Li3Sr3Cd (Imm2) / r²SCAN / magnetic moment 0.00 μ_B/atom
CaSn(BO3)2 (R-3) / r²SCAN / magnetic moment 0.00 μ_B/atom
cubic CuAl<sub>5</sub>S<sub>8</sub> (F-43m) / r²SCAN+rVV10 / magnetic moment 0.00 μ_B/atom
triclinic CuPtF<sub>6</sub> (P-1) / r²SCAN+U (remark: the magnetic order is undecided) / magnetic moment 0.12 μ_B/atom
orthorhombic La<sub>2</sub>Cu<sub>2</sub>Sn (Cmmm) / r²SCAN / magnetic moment 0.00 μ_B/atom
tetragonal Pd<sub>7</sub>InAs<sub>2</sub> (I4/mmm) / r²SCAN+rVV10 / magnetic moment 0.00 μ_B/atom
orthorhombic NbVB<sub>3</sub> (Cmcm) / r²SCAN / magnetic moment 0.00 μ_B/atom
monoclinic Li<sub>3</sub>CuFe<sub>2</sub>O<sub>6</sub> (C2/m) / r²SCAN+U / magnetic moment 0.00 μ_B/atom